Computed values

## Cu [Fm-3m], Mg-Cl pair (Mg on Cu's site and Cl on Cu's site), 108-site supercell
DFT-r2SCAN results
remark: not checked against measurements; only an order of magnitude, with no vibrational entropy
log₁₀ K_eq for the pairing reaction X + Y ⇌ XY at 100 °C (dilute limit, concentrations normalized per host atom): 4.2
log₁₀ K_eq for the pairing reaction X + Y ⇌ XY at 400 °C (dilute limit, concentrations normalized per host atom): 2.8

## tetragonal CuAl2 [I4/mcm], substitutional Ti-Ti pair on Al sites, structure: θ phase, supercell size: 96 sites
PBEsol on rescaled r2SCAN geometries results
remark: not checked against measurements; may not be converged with the k-mesh; only an order of magnitude, with no vibrational entropy
log₁₀ K_eq for the pairing reaction X + Y ⇌ XY at 100 °C (dilute limit, concentrations normalized per host atom): 2.2
log₁₀ K_eq for the pairing reaction X + Y ⇌ XY at 400 °C (dilute limit, concentrations normalized per host atom): 1.5

## cubic Mo [Im-3m], substitutional Al-Al pair on Mo sites, 108 atoms in the defect-free supercell
RPBE on rescaled r2SCAN geometries results
remark: not checked against measurements; may not be converged with the k-mesh; only an order of magnitude, with no vibrational entropy
log₁₀ K_eq for the pairing reaction X + Y ⇌ XY at 100 °C (dilute limit, concentrations normalized per host atom): 1.4
log₁₀ K_eq for the pairing reaction X + Y ⇌ XY at 400 °C (dilute limit, concentrations normalized per host atom): 1.3

## cubic Al [Fm-3m], interstitial O paired with Mo substituting for Al, 108 atoms in the defect-free supercell
PBEsol on rescaled r2SCAN geometries results
remark: not checked against measurements; takes r2SCAN's k-mesh correction, which is too large for this functional; may not be converged with the k-mesh; only an order of magnitude, with no vibrational entropy
log₁₀ K_eq for the pairing reaction X + Y ⇌ XY at 100 °C (dilute limit, concentrations normalized per host atom): 2.3
log₁₀ K_eq for the pairing reaction X + Y ⇌ XY at 400 °C (dilute limit, concentrations normalized per host atom): 1.9

## cubic Ir [Fm-3m], interstitial H paired with Al substituting for Ir, 108 atoms in the defect-free supercell
DFT-r2SCAN results
remark: not checked against measurements; only an order of magnitude, with no vibrational entropy
log₁₀ K_eq for the pairing reaction X + Y ⇌ XY at 100 °C (dilute limit, concentrations normalized per host atom): 2.1
log₁₀ K_eq for the pairing reaction X + Y ⇌ XY at 400 °C (dilute limit, concentrations normalized per host atom): 1.9